First-principles data

ZrIrIn₅ [P4/mmm]; PET-MAD-S 1.6 (machine-learned potential); softest optical mode frequency at q = 0 (negative if unstable) 76.40 cm⁻¹
LaPtGe₃ [I4mm]; MS2 (remark: doubtful: it includes the strain energy of another functional's geometry); formation energy per atom -0.82 eV per atom